Hf4C3Ge [P6_3/mmc], neutral V_Hf defect (6-fold site), 48-atom cell, from the pure elements by MACE-MPA-0 (machine-learned potential) -> formation energy 6.89 eV
La3Pt2NiZn3 [P-62m], neutral V_Pt defect, 27-atom cell, from the pure elements by mBEEF (remark: doubtful: it includes the strain energy of another functional's geometry) -> formation energy 2.12 eV
Sn6GeO8 [P6_3mc], neutral Ge_i defect, 30-atom cell, from the pure elements by hybrid DFT (HSE06) (remark: doubtful: it includes the strain energy of another functional's geometry) -> formation energy 3.14 eV
YNi4Al [Cmmm], neutral V_Y defect, 36-atom cell, from the pure elements by DFT (r2SCAN) -> formation energy 4.66 eV
strontium pyroantimonate (Sr2Sb2O7) [Imma], neutral V_Sb defect (site 1 of 2), 44-atom cell, from the pure elements by vdW-DF-C09 (remark: doubtful: it includes the strain energy of another functional's geometry) -> formation energy 13.12 eV
ordered In0.5Ga0.5P0.25As0.75 [Fmm2], neutral In_i defect, 32-atom cell, from the pure elements by PET-OMAD-S (machine-learned potential) -> formation energy 2.57 eV
HfZr3O8 [I-42m], neutral Hf vacancy, 48-atom cell, from the pure elements by MACE-MPA-0 (machine-learned potential) -> formation energy 15.60 eV
ordered K1.5Na0.5PO3F [P-3m1], neutral Na_K defect (6-fold site), 42-atom cell, from the pure elements by DFT (r2SCAN) -> formation energy 0.54 eV
TiNb4TaC6 [P1], neutral C vacancy (next to 5 Nb and 1 Ta), 36-atom cell, from the pure elements by PET-OMAD-S (machine-learned potential) -> formation energy 0.01 eV
NaGeP [P3m1], neutral Ge_P defect, 72-atom cell, from the pure elements by DFT (r2SCAN) -> formation energy 1.29 eV
Zn6SeTe5 [Pm], neutral Zn vacancy (site 2 of 6), 24-atom cell, from the pure elements by DFT (LDA) (remark: doubtful: it includes the strain energy of another functional's geometry) -> formation energy 2.48 eV
SrMg4In8 [C2/m], neutral In vacancy (14-fold site), 26-atom cell, from the pure elements by r²SCAN+rVV10 -> formation energy 0.76 eV
Fr2MoOCl5 [I4mm], neutral Mo_i defect, 36-atom cell, from the pure elements by r²SCAN+rVV10 -> formation energy 2.91 eV
Pb3Zr2TiO9 [P3m1], neutral V_O defect (next to 1 Ti), 30-atom cell, from the pure elements by SevenNet-0+D3(BJ) (machine-learned potential) -> formation energy 4.73 eV
Ta2MoSe4Te2 [P3m1], neutral V_Se defect (site 1 of 4), 36-atom cell, from the pure elements by MACE-MPA-0 (machine-learned potential) (remark: doubtful: it includes the strain energy of another functional's geometry) -> formation energy 2.56 eV
β-rubidium silanide, neutral V_H defect (site 2 of 2), 30-atom cell, from the pure elements by DFT-PBEsol -> formation energy 1.04 eV
Zn2In2S5, neutral Zn vacancy (site 2 of 2) in a sheet, 36-atom cell, from the pure elements by AM05 (remark: doubtful: it includes the strain energy of another functional's geometry) -> formation energy 0.55 eV
Ca2MgZn4Al3 [P-4m2], neutral V_Zn defect (site 1 of 3), 30-atom cell, from the pure elements by DFT-PBEsol (remark: doubtful) -> formation energy 0.90 eV
ordered ZnS0.5Se0.25Te0.25 [Pmm2], neutral V_Se defect, 32-atom cell, from the pure elements by mBEEF (remark: doubtful: it includes the strain energy of another functional's geometry) -> formation energy 3.38 eV
In2Al4N5As [P3m1], neutral Al interstitial, 48-atom cell, from the pure elements by r²SCAN+D4 (remark: doubtful) -> formation energy 3.63 eV
ordered Sr0.5Ca0.5IrSi [P4mm], neutral V_Ir defect, 24-atom cell, from the pure elements by hybrid DFT (HSE06) (remark: doubtful: it includes the strain energy of another functional's geometry) -> formation energy 2.73 eV
LaRhC2 [P4_1], neutral V_Rh defect, 32-atom cell, from the pure elements by r²SCAN+rVV10+SOC (remark: doubtful: it includes the strain energy of another functional's geometry) -> formation energy 2.17 eV
Ti3Ge2 [P4/mbm], neutral Ti vacancy (4-fold site), 30-atom cell, Ge-rich by optB86b-vdW (remark: doubtful: it includes the strain energy of another functional's geometry) -> formation energy 1.65 eV
ZrNbCN [Pmm2], neutral Nb vacancy (next to 4 C and 2 N), 32-atom cell, from the pure elements by hybrid DFT (HSE06) (remark: doubtful: it includes the strain energy of another functional's geometry) -> formation energy 4.56 eV
Al7P3As3Sb [Imm2], neutral V_As defect (site 3 of 3), 28-atom cell, from the pure elements by DFT (LDA) (remark: doubtful: it includes the strain energy of another functional's geometry) -> formation energy 4.07 eV
Ti5MoZn4 [P4/mmm], neutral Zn-on-Ti antisite (site 2 of 3), 40-atom cell, from the pure elements by DFT-PBEsol -> formation energy 0.40 eV
In7As5Sb2 [Immm], neutral V_In defect (site 3 of 4), 28-atom cell, from the pure elements by DFT-PBEsol -> formation energy 1.59 eV
SrRuCuO5 [C2/c], neutral V_Sr defect, 32-atom cell, from the pure elements by optB88-vdW (remark: doubtful: it includes the strain energy of another functional's geometry) -> formation energy 8.01 eV
NiGaSn [F-43m], neutral Ni vacancy, 24-atom cell, from the pure elements by DFT-PBEsol -> formation energy 1.09 eV
ordered Cd0.625Zn0.375S [P3m1], neutral V_Cd defect (site 4 of 5), 48-atom cell, from the pure elements by PET-OMAD-S (machine-learned potential) -> formation energy 3.51 eV
manganese ditelluride (MnTe2) [Cmcm], neutral Te_Mn defect, 24-atom cell, Mn-rich by rVV10 -> formation energy 2.06 eV
Zr3NiCu2Al3 [P31m], neutral Cu_i defect, 27-atom cell, from the pure elements by DFT (LDA) (remark: doubtful: it includes the strain energy of another functional's geometry) -> formation energy 1.96 eV